DFT results

magnesium rhodium germanide (MgRhGe2) (Cmcm, No. 63) was studied in r2SCAN, where its elastic stiffness constant C44 equals 44.7 GPa, its elastic stiffness constant C55 equals 82.9 GPa and its elastic stiffness constant C66 equals 39.9 GPa.

Within r2SCAN, Ti3BiN (Cmcm) is found to have an elastic stiffness constant C11 of 198 GPa, an elastic stiffness constant C12 of 84.2 GPa, an elastic stiffness constant C13 of 89.2 GPa, an elastic stiffness constant C22 of 128 GPa, an elastic stiffness constant C23 of 99.5 GPa and an elastic stiffness constant C33 of 246 GPa.

YMg2Ag intermetallic (Cmcm, No. 63) was studied in r2SCAN, where its elastic stiffness constant C44 equals 22.5 GPa, its elastic stiffness constant C55 equals 51.9 GPa and its elastic stiffness constant C66 equals 29.1 GPa.

Within r2SCAN, calcium scandium ruthenium oxide (Ca2ScRuO6) (P21/c, No. 14) is found to have an elastic stiffness constant C46 of 1.2 GPa.